r2SCAN meta-GGA predicts that AgMg6AlSn8(BO3)16 in R-3 has a shear modulus of 84 GPa and a Young's modulus of 214 GPa. r2SCAN meta-GGA gives La2BeGeO6 in Fm-3m a shear modulus of 102 GPa and a Young's modulus of 261 GPa. r2SCAN meta-GGA gives MnFe6Si in Cmmm a shear modulus of 70 GPa and a Young's modulus of 183 GPa. r2SCAN meta-GGA predicts that Nd6Dy9H4O15F11 in Cm has a shear modulus of 67 GPa and a Young's modulus of 174 GPa. r2SCAN+rVV10 gives Li2HgSn2F12 in P312 a shear modulus of 24 GPa and a Young's modulus of 64 GPa. r2SCAN meta-GGA predicts that KTl3Cr2V2F12 in P-4m2 has a shear modulus of 26 GPa and a Young's modulus of 70 GPa. r2SCAN meta-GGA predicts that Zr6O11 in Pmm2 has a shear modulus of 58 GPa and a Young's modulus of 156 GPa. r2SCAN+rVV10 gives ThSn2O4 in I4/mmm a shear modulus of 44 GPa and a Young's modulus of 106 GPa. r2SCAN meta-GGA gives MgNiIr4Zn2 in Pmn21 a shear modulus of 105 GPa and a Young's modulus of 273 GPa. r2SCAN meta-GGA predicts that NbCu4In5 in P4/mmm has a shear modulus of 34 GPa and a Young's modulus of 92 GPa. r2SCAN+rVV10 gives K2NiTe2 in Immm a shear modulus of 10 GPa and a Young's modulus of 27 GPa. r2SCAN meta-GGA gives V14N15 in P-6m2 a shear modulus of 264 GPa and a Young's modulus of 633 GPa. r2SCAN+rVV10 predicts that Ga6Te5Se in P-62m has a shear modulus of 17 GPa and a Young's modulus of 42 GPa. r2SCAN meta-GGA predicts that CuZn2Al in Pmm2 has a shear modulus of 41 GPa and a Young's modulus of 111 GPa. r2SCAN meta-GGA predicts that Co3Ni in P6_3/mmc has a shear modulus of 115 GPa and a Young's modulus of 294 GPa. r2SCAN meta-GGA predicts that Cu3ZnAl2 in P-3m1 has a shear modulus of 53 GPa and a Young's modulus of 140 GPa. r2SCAN+rVV10 predicts that V2O5·3H2O in P1 has a shear modulus of 20 GPa and a Young's modulus of 52 GPa. r2SCAN meta-GGA gives Be2Sc2Al4O11 in C2/c a shear modulus of 116 GPa and a Young's modulus of 295 GPa. r2SCAN meta-GGA predicts that Rb4Nb4SbO6(B2O5)3(BO3) in P1 has a shear modulus of 21 GPa and a Young's modulus of 53 GPa. r2SCAN meta-GGA predicts that Mn15RuN16 in Im-3m has a shear modulus of 122 GPa and a Young's modulus of 308 GPa. r2SCAN meta-GGA predicts that HfZr2Si2 in P4/mbm has a shear modulus of 100 GPa and a Young's modulus of 243 GPa. r2SCAN meta-GGA gives Ta2OsAu in P4/nmm a shear modulus of 85 GPa and a Young's modulus of 226 GPa. r2SCAN meta-GGA gives TlCeSe2 in R-3m a shear modulus of 21 GPa and a Young's modulus of 53 GPa. r2SCAN meta-GGA predicts that TiVC2 in Fd-3m has a shear modulus of 218 GPa and a Young's modulus of 524 GPa. r2SCAN meta-GGA predicts that BaAl3O(BO3)3 in P213 has a shear modulus of 15 GPa and a Young's modulus of 35 GPa. r2SCAN+rVV10 predicts that NaSnN in P6_3mc has a shear modulus of 38 GPa and a Young's modulus of 96 GPa. r2SCAN meta-GGA predicts that Ba2TaNbO5N in P4/nmm has a shear modulus of 112 GPa and a Young's modulus of 280 GPa. r2SCAN+rVV10 predicts that Bi4Cu8O4S7 in P2/m has a shear modulus of 28 GPa and a Young's modulus of 76 GPa. r2SCAN meta-GGA gives Fe3Pd in Pm-3n a shear modulus of 81 GPa and a Young's modulus of 210 GPa. r2SCAN meta-GGA gives Mo2GaC MAX phase in P6_3/mmc a shear modulus of 103 GPa and a Young's modulus of 263 GPa. DFT (PBEsol) predicts that YScZrPbB3N in P-6m2 has a shear modulus of 93 GPa and a Young's modulus of 226 GPa. r2SCAN+rVV10 predicts that BaSrInO3Cl in P4/nmm has a shear modulus of 43 GPa and a Young's modulus of 110 GPa.